Computed values

## bare monoclinic ZrO2(-111), C atom (bonded to 3 H and C; 2.3 Å above the adsorbate-free surface's top heavy atom) of intact adsorbed AlEt3, coverage 0.75 per nm²
PBEsol ΔSCF on r2SCAN+rVV10 geometries results
remark: its lab check passed, but had no case like this
EB(C 1s) (adsorbate-free surface E_vac = 0, calibrated to one experimental line): 289.21 eV